clean Cu2O(111) surface, surface Cu atom (bonded to O, and to Cl of the adsorbate; 0.6 Å below the adsorbate-free surface's top heavy atom) beside intact adsorbed SiMe3Cl, coverage 0.81 per nm² by PBEsol ΔSCF on r2SCAN+rVV10 geometries (remark: its lab check passed, but had no case like this; another termination may be more stable; the surface is metastable, as it has a lower form; includes a rearrangement of the slab; at best metastable, as a reacted form is lower; less sure for a transition metal in a compound) => Cu 2p3/2 CLS relative to the substrate component 0.34 eV